Simulation summary

Formula	Symmetry	Case	Theory	Remark	Result
La5SiTe4	I4/m, No. 87	barium incorporated on the lanthanum sublattice (next to 2 Si and 4 Te), 1 in 20	HSE06	-	DOS near EF (about ±0.4 eV) 0.432 states/eV per atom
MnCo4Ge6 (manganese cobalt germanide)	I-42m, No. 121	tin incorporated on the germanium sublattice (4-fold site), 1 in 18	PBEsol	-	DOS near EF (about ±0.4 eV) 0.433 states/eV per atom; spin polarisation in the vicinity of the Fermi level -18.25 %; total magnetization of the cell 13.75 Bohr magnetons; max. atomic spin moment ms 4.012 Bohr magnetons
intermetallic W2MoAl8	C2/m, No. 12	mercury incorporated on the aluminum sublattice (next to 7 Al and 5 W), 1 in 24	PBEsol	doubtful: the average over energy may be far from the value at the Fermi level itself, and can even change the other way	DOS near EF (about ±0.4 eV) 0.241 states/eV per atom
intermetallic TaNb5Co4Cu2	I4/mmm, No. 139	-	BEEF-vdW	-	DOS near EF (about ±0.4 eV) 1.053 states/eV per atom
Ti6PtSn2	P-62m	Pb substituting for Sn, 1 in 6	rMS-RPBEl	-	DOS near EF (about ±0.4 eV) 1.035 states/eV per atom
intermetallic La2AgAu3Sn4	P-4m2, No. 115	neutral vacancy on the gold sublattice (5-fold site), 30-atom cell	PBEsol	-	DOS near EF (about ±0.4 eV) 0.423 states/eV per atom
NiAs-type SnCu	-	-	mBEEF	-	DOS near EF (about ±0.4 eV) 0.306 states/eV per atom
La3SnO (lanthanum tin oxide)	R-3m, No. 166	chlorine incorporated on the oxygen sublattice, 1 in 7	TM	-	DOS near EF (about ±0.4 eV) 0.944 states/eV per atom
Fe6SiGe	P4/mmm, No. 123	-	WC	-	DOS near EF (about ±0.4 eV) 0.860 states/eV per atom; spin polarisation in the vicinity of the Fermi level 4.48 %; max. atomic spin moment ms 2.575 Bohr magnetons
TaW2MoAs6	Cm	neutral W-on-As antisite (next to 1 Mo and 3 W), 30-atom cell	PBEsol	-	DOS near EF (about ±0.4 eV) 0.452 states/eV per atom
TiIr6Rh	Fm-3m	-	PBEsol	-	DOS near EF (about ±0.4 eV) 0.841 states/eV per atom
Ti6V2CN3	Cm, No. 8	-	HISS	-	DOS near EF (about ±0.4 eV) 0.401 states/eV per atom
YSc6Se8 (yttrium scandium selenide)	I4/mmm, No. 139	-	MS1	-	DOS near EF (about ±0.4 eV) 0.508 states/eV per atom
TiCoSi4	R-3m	-	HSE06	-	DOS near EF (about ±0.4 eV) 0.235 states/eV per atom
HfPo	P63/mmc, No. 194	(11-20) face, 7.4 Å film	WC	-	DOS near EF (about ±0.4 eV) 0.584 states/eV per atom
Cr4AgZnTe5Se3	Cm, No. 8	-	r²SCAN+rVV10	-	DOS near EF (about ±0.4 eV) 0.271 states/eV per atom; spin polarisation in the vicinity of the Fermi level 29.50 %; max. atomic spin moment ms 3.169 Bohr magnetons